Calculated properties

Crystal, Symmetry, Functional, Remark, Result
Zr2BiP, P63/mmc, DFT (r2SCAN), -, mean Bader charge on zirconium atoms 1.55 e; mean Bader charge on bismuth atoms -1.16 e; mean Bader charge on phosphorus atoms -1.94 e
Nb5V2, I4/mmm, DFT (r2SCAN), "metallic, and in good metals electrons carry most of the heat", ratio of bulk modulus to shear modulus 4.51; speed of longitudinal sound waves 4.90 km/s; transverse elastic wave velocity v_t 2.03 km/s; Debye sound velocity v_D 2.29 km/s; Debye temperature T_D 265 K; minimum lattice contribution to the thermal conductivity 0.75 W/(m·K)
NaCu4O(PO4)2Cl, P21/c, r2SCAN+U, -, V_zz(Na) -1.62 ×10²¹ V/m²; Na-site field-gradient asymmetry parameter 0.24; size of the Na NMR quadrupolar coupling C_Q 4.07 MHz; maximum sodium nuclear quadrupole resonance (NQR) frequency 2.06 MHz; V_zz(Cl) -5.96 ×10²¹ V/m²; Cl-site field-gradient asymmetry parameter 0.25
FeCo8, I4/mmm, DFT (r2SCAN), "metallic, and in good metals electrons carry most of the heat", ratio of bulk modulus to shear modulus 2.53; speed of longitudinal sound waves 5.94 km/s; transverse elastic wave velocity v_t 3.02 km/s; Debye sound velocity v_D 3.39 km/s; Debye temperature T_D 454 K; minimum lattice contribution to the thermal conductivity 1.4 W/(m·K)
MgGa6, P4/nbm, DFT (r2SCAN), -, plasma energy 5.56 eV; RMS Fermi velocity 8.55 ×10⁵ m/s; figure of merit ρ_0λ 14.3 ×10⁻¹⁶ Ω m²; smallest principal plasma frequency 4.76 eV; maximum Drude plasma frequency 5.92 eV; figure of merit ρλ along the optimal transport axis 13.2 ×10⁻¹⁶ Ω m²
Ca2Y, Cmcm, DFT (r2SCAN), -, incompressibility 24 GPa
Zr2MnIr2CuAl2, P-4m2, DFT (r2SCAN), -, density of states at the Fermi level with spin-orbit coupling 0.46 per eV per atom; spin-orbit-corrected cohesive energy E_coh 5.49 eV atom⁻¹
Rb2KUCl8, P2/m, r2SCAN+U shifted to the HSE06 gap, -, computed offset of the absorption onset above the band gap 0.05 eV; absorption threshold for vertical transitions at α = 10 μm⁻¹ 2.38 eV; direct absorption coefficient at 589 nm 0.00 per μm; ideal PCE at 0.5 μm absorber thickness (direct transitions only) 14.8 %